Computed values

[HSE06] CaInN, (100) film, about 11 Å thick (on the ordered crystal's own axes), with Hg for the outermost In: E_vac − E_F = 3.58 eV
[LDA] orthorhombic Rh3GeBi2 (space group Cmc21), (100) surface, thickness t = 11.6 Å: calculated band gap = 0.00 eV
[PBEsol] orthorhombic RuNiAl (space group Cmcm), (001) surface, thickness t = 7.5 Å: surface energy σ = 2.31 J m-2
[HSE06] CeTiGe (space group I4/mmm) (remark: doubtful: it includes the strain energy of another functional's geometry): formation energy = -0.95 eV per atom
[PBEsol] orthorhombic CoNi2B (space group Cmcm): lattice constant a = 2.729 angstrom, unit-cell parameter b = 8.078 angstrom, length of lattice vector c = 6.582 angstrom, ρ_calc = 8.567 g/cc, ⟨d_NN⟩ = 2.017 angstrom, smallest interatomic separation = 2.014 angstrom
[PBEsol] trigonal IrPd2Te6 (space group P-31m): formation energy = -0.34 eV per atom
[PET-MAD-S 1.6 (machine-learned potential)] tetragonal WRh2Al (space group P4/mmm): incompressibility = 215 GPa
[PET-OMat-S (machine-learned potential)] monoclinic Au9Sn (space group C2/m): incompressibility = 116 GPa
[r2SCAN] orthorhombic K2TlCl3 (space group Immm) (remark: doubtful): hole effective mass (harmonic mean over directions) = 1.011 mₑ
[LDA] vacancy-ordered double perovskite Cs2TeCl6 (space group Fm-3m), (111) surface, 12.0 Å film (remark: doubtful: it includes the strain energy of another functional's geometry): surface energy σ = 0.11 J m-2
[LDA] tetragonal BaCdAsF (space group P4/nmm), (100) surface, thickness t = 6.6 Å: electron affinity = 3.22 eV
[HSE03] pyrochlore lutetium stannate, Ca_Lu, site fraction 1/8: calculated largest energy gap near the Fermi level = 4.147 eV, calculated energy gap between occupied and unoccupied states = 0.000 eV